amorphous HfO2 bearing 6.7 OH groups per square nanometer, surface Hf atom (bonded to 6 O, and to O of the adsorbate; 3.2 Å below the adsorbate-free surface's top heavy atom) beside intact adsorbed iPrOH, 0.84 nm⁻² coverage | HSE06 ΔSCF on r²SCAN+rVV10 geometries (remark: its lab check passed, but had no case like this; one small patch, and a learned potential made the glass; less sure for a transition metal in a compound) | EB(Hf 4f7/2) − EB(substrate Hf 4f7/2) 0.30 eV
(101) face of alpha-cristobalite SiO2 carrying 4.9 hydroxyls per square nanometre as single silanols, Hf atom (in C10H25HfN2O; bonded to O and 2 N, and to 2 O of the surface) of the adsorbed product of the step O-Hf(NEtMe)3* + tBuOH → O-Hf(NEtMe)2(OtBu)* + HNEtMe (earlier: Hf(NEtMe)4 binds at O-H and loses NEtMe as HNEtMe), 0.61 nm⁻² coverage | r²SCAN ΔSCF on r²SCAN+rVV10 geometries (remark: not checked against measurements; the product may have lower forms; less sure for a transition metal in a compound) | Hf 4f7/2 binding energy shift relative to Hf bonded to 4 N in gas-phase Hf(NEtMe)4 0.97 eV | initial-state part of the Hf 4f7/2 shift (relative to Hf bonded to 4 N in gaseous Hf(NEtMe)4) 1.29 eV | final-state (screening) part of the Hf 4f7/2 shift (relative to Hf bonded to 4 N in gaseous Hf(NEtMe)4) -0.32 eV